Computed values

crystal & space group & method & result \\
\hline
MgPd2Pt & P4/mmm & r2SCAN & modulus of elasticity in shear 49.3 GPa; Young's modulus (Y) 134 GPa; Poisson's coefficient ν 0.36; ρ 11.8 g/cm3; B 162 GPa; AU 1.2 \\
RbNaPtCl6 & P312 & r2SCAN+rVV10 & E above hull 85 meV/atom; atomisation energy per atom 3.16 eV atom⁻¹; ρ 3.20 g/cm3; spin-orbit-corrected formation energy per atom -1.389 eV atom⁻¹ \\
chalcopyrite TlCuSe2 & - & r2SCAN & L* value 62; CIELAB a* 2; CIELAB b* (+ yellow, − blue) 9; C* (CIELAB color) 9 \\
Hf2ReRh & Fm-3m & r2SCAN & minimum Hf–Re interatomic distance 2.82 Å; minimum Hf–Rh interatomic distance 2.82 Å \\
Sc12CuIn3 & P4/mmm & r2SCAN & In 5p electron count per atom (filled states) 2.9; occupied In 5p band centre relative to EF -1.88 eV \\
Pd2Pt6Cu & P-6m2 & r2SCAN & average Bader volume of Pd 14.2 Å³; average Bader volume of Pt 16.0 Å³; average Bader volume of Cu 10.8 Å³ \\
Sr2FeCrO6 & P1 & r2SCAN+U & elastic stiffness constant C24 -5.6 GPa; elastic stiffness constant C25 5.5 GPa; elastic stiffness constant C26 16.4 GPa; elastic stiffness constant C34 -6.7 GPa; elastic stiffness constant C35 2.6 GPa; elastic stiffness constant C36 21.0 GPa \\
Sr2MgRh & R3m & r2SCAN+rVV10 & Vzz at the Mg nucleus 2.02 ×10²¹ V/m²; EFG asymmetry parameter η at the Mg site 0.00; Mg quadrupolar coupling constant CQ (absolute value) 9.71 MHz; position of the highest-frequency peak in the magnesium NQR spectrum 2.91 MHz; Vzz at the Rh nucleus 1.02 ×10²¹ V/m²; EFG asymmetry parameter η at the Rh site 0.00 \\
Cu3MgFe2O8 & R-3m & r2SCAN+U & Cu 3d electron count per atom (filled states) 9.0; occupied Cu 3d band centre relative to EF -4.91 eV; Fe 3d electron count per atom (filled states) 5.7; occupied Fe 3d band centre relative to EF -6.30 eV; O 2p electron count per atom (filled states) 5.2; occupied O 2p band centre relative to EF -3.83 eV \\
Am2MoN4 & Fddd & r2SCAN & Vzz at the Mo nucleus -8.31 ×10²¹ V/m²; EFG asymmetry parameter η at the Mo site 0.99; Mo quadrupolar coupling constant CQ (absolute value) 4.42 MHz; position of the highest-frequency peak in the molybdenum NQR spectrum 1.17 MHz; Vzz at the N nucleus -1.82 ×10²¹ V/m²; EFG asymmetry parameter η at the N site 0.49 \\
Sc2Pt2Ga & Immm & r2SCAN & absorption cross section per particle volume (C_abs/V) for a small sphere immersed in water, 400 to 700 nm 18 μm²/μm³; absorption cross section per particle volume (C_abs/V) for a small sphere immersed in water, 700 to 1350 nm 7.5 μm²/μm³ \\
Ac2MgGeO6 & P4/mmm & r2SCAN & me* (DOS) 0.48 m₀; effective conduction band density of states (300 K) 8.4e+18 per cm³; CB1–CB2 separation 0.10 eV; effective mass of a hole (m*h) 1.1 m₀; hole DOS effective mass 2.6 m₀; VB effective density of states at room temperature 1.1e+20 per cm³ \\
C19H16O & Cc & r2SCAN+rVV10 & minimum C–H interatomic distance 1.08 Å; minimum C–O interatomic distance 1.22 Å; shortest C–C bond length 1.35 Å \\
Sr2BiSbSe5 & Cmc21 & r2SCAN+rVV10 & DOS at the Fermi level (SOC included) 0.06 per eV per atom \\
C10H15N3O8 & P1 & r2SCAN+rVV10 & enthalpy of formation -0.6 eV atom⁻¹ \\
MgGa8 & I4/mmm & r2SCAN & absorption cross section per particle volume (C_abs/V) for a small sphere immersed in water, 400 to 700 nm 2.3 μm²/μm³; absorption cross section per particle volume (C_abs/V) for a small sphere immersed in water, 700 to 1350 nm 0.69 μm²/μm³ \\